| compound | space group | case | theory | density of states within about 0.4 eV of the Fermi level [states/eV per atom] |
|---|---|---|---|---|
| HfRhAs | Pnma | Si substituting for As, 1 in 8 | r²SCAN | 0.325 |